DFT results

When Rh₃Sn₄ (space group Pnma) is calculated with r2SCAN meta-GGA, the bulk modulus is 124 GPa.
When Cu₂Ag (space group I4/mmm) is calculated with r2SCAN meta-GGA, the shear modulus is 30 GPa and the Young's modulus is 83 GPa.